First-principles data

Q: What does r2SCAN give for ScIn2F6 [P-1]?
A: The quadrupole coupling size (In) is 259 MHz and the highest NQR line (In) is 42.2 MHz.

Q: What does r2SCAN give for Pd3Bi2S2 [I213]?
A: The quadrupole coupling size (S) is 0.927 MHz and the highest NQR line (S) is 0.464 MHz.

Task: estimate the r2SCAN result for ZrTi4Ru [No. 12].
Answer: quadrupole coupling size (Ru) 54.4 MHz and highest NQR line (Ru) 14.7 MHz

Task: estimate the r2SCAN+U result for LiV4OF11 [No. 1].
Answer: quadrupole coupling size (O) 0.893 MHz and highest NQR line (O) 0.254 MHz

Q: What does r2SCAN+rVV10 give for ordered Ba0.5Sr0.5IrSi [No. 99]?
A: The quadrupole coupling size (Sr) is 30.5 MHz and the highest NQR line (Sr) is 5.09 MHz.

Task: estimate the r2SCAN+rVV10 result for C10H13ClN2O4S [C2/m].
Answer: quadrupole coupling size (Cl) 70.1 MHz and highest NQR line (Cl) 35.1 MHz

Task: estimate the r2SCAN+rVV10 result for HfTiTe3 [No. 11].
Answer: quadrupole coupling size (Ti) 16.8 MHz and highest NQR line (Ti) 3.53 MHz

Q: What does r2SCAN give for MgTi2CrIr2Al2 [P-4m2]?
A: The quadrupole coupling size (Ti) is 14.7 MHz, the highest NQR line (Ti) is 2.98 MHz, the field gradient Vzz (Cr) is -2.17 ×10²¹ V/m², the field gradient's asymmetry (Cr) is 0.05, the quadrupole coupling size (Cr) is 7.88 MHz and the highest NQR line (Cr) is 3.94 MHz.

Q: What does r2SCAN+rVV10 give for NH4BeF3 [P21/c]?
A: The quadrupole coupling size (Be) is 0.434 MHz and the highest NQR line (Be) is 0.234 MHz.

Q: What does r2SCAN give for Sr5Ga2Bi [I4/mcm]?
A: The quadrupole coupling size (Bi) is 65.7 MHz and the highest NQR line (Bi) is 11.0 MHz.

Task: estimate the r2SCAN result for LaSc5Al3 [No. 193].
Answer: quadrupole coupling size (Al) 2.55 MHz and highest NQR line (Al) 0.678 MHz

Q: What does r2SCAN give for Bi3O3S [No. 148]?
A: The quadrupole coupling size (O) is 3.78 MHz, the highest NQR line (O) is 1.10 MHz, the field gradient Vzz (S) is 0.23 ×10²¹ V/m², the field gradient's asymmetry (S) is 0.00, the quadrupole coupling size (S) is 0.394 MHz and the highest NQR line (S) is 0.197 MHz.

Q: What does r2SCAN give for SrCaPdSi3 [No. 69]?
A: The quadrupole coupling size (Ca) is 1.02 MHz, the highest NQR line (Ca) is 0.214 MHz, the field gradient Vzz (Pd) is 13.9 ×10²¹ V/m², the field gradient's asymmetry (Pd) is 0.10, the quadrupole coupling size (Pd) is 222 MHz and the highest NQR line (Pd) is 66.3 MHz.

Q: What does r2SCAN give for V2Ni3B2 [No. 65]?
A: The quadrupole coupling size (B) is 0.073 MHz and the highest NQR line (B) is 0.040 MHz.

Task: estimate the r2SCAN result for LaMgCu [No. 12].
Answer: quadrupole coupling size (Mg) 3.40 MHz, highest NQR line (Mg) 0.931 MHz, field gradient Vzz (Cu) 6.61 ×10²¹ V/m², field gradient's asymmetry (Cu) 0.36, quadrupole coupling size (Cu) 35.2 MHz and highest NQR line (Cu) 18.0 MHz

Task: estimate the r2SCAN+U+rVV10 result for ilesite (MnSO4·4H2O).
Answer: quadrupole coupling size (S) 1.38 MHz and highest NQR line (S) 0.781 MHz